At the PET-MAD-S 1.6 (machine-learned potential) level, Mg3ZnO4 (Pm-3m) (+1% biaxial strain in the (001) plane) shows a strain energy of 1.792 meV/atom and a mean in-plane normal stress in the tension-positive convention of 2.966 GPa.